First-principles data

tetragonal CsRbCu2F6 (I422)
functional: HSE06 hybrid DFT
enthalpy of formation: -2.09 eV atom⁻¹

rhombohedral NiSeS (R-3m), 2D form, layer count 1
functional: HSE06+D3(BJ)
remark: doubtful: it includes the strain energy of another functional's geometry
enthalpy of formation: -0.25 eV atom⁻¹